tetragonal RbCsMg2F6 (P4/mmm) | LDA (remark: doubtful) | mh* (harmonic average over directions) 2.101 m0
rhombohedral Ga3AlO6 (R3), +1% equibiaxial strain in (0001) | PBE | mh* (harmonic average over directions) 1.623 m0 | energy relative to the unstrained structure 2.456 meV per atom | avg. in-plane stress (+ = tension) 4.404 GPa
trigonal TiSn3S3Se5 (P3m1) | PBE+D3(BJ) (remark: doubtful: the gap is so narrow that the bands may be inverted) | mh* (harmonic average over directions) 0.885 m0
Cu2GaAlO4 (Pnnm), -3% biaxial strain in the (001) plane | TASK (remark: doubtful) | mh* (harmonic average over directions) 3.090 m0
rhombohedral InScO3 (R32) | PBEsol (remark: doubtful) | mh* (harmonic average over directions) 1.391 m0
monoclinic SnSSe (Cm), +0.8% equibiaxial strain in (001) | PBE+D3(BJ) | mh* (harmonic average over directions) 0.653 m0 | energy relative to the unstrained structure 1.181 meV per atom | avg. in-plane stress (+ = tension) 0.985 GPa
orthorhombic Si3GeO8 (Pmmm), uniaxial strain ε = +1% along [100] | GLLB-SC | mh* (harmonic average over directions) 1.609 m0
orthorhombic YScGaN3 (Imm2) | AM05 | mh* (harmonic average over directions) 0.438 m0